Simulation summary

Calculations on LaYFe2Rh2GeSi3 (P4mm) with PBEsol with the coupling to phonons yield a Sommerfeld coefficient γ of 13.74 mJ/(mol K²). With PBEsol with the coupling to phonons, we obtain for CrTiAs (#189) a Sommerfeld coefficient γ of 5.03 mJ/(mol K²). Calculations on VNi$_{2}$Ge (#194) with PBEsol with the coupling to phonons yield a Sommerfeld coefficient γ of 12.32 mJ/(mol K²). With PBEsol with the coupling to phonons, we obtain for Zr5NbC5 (C2/m) a Sommerfeld coefficient γ of 10.38 mJ/(mol K²).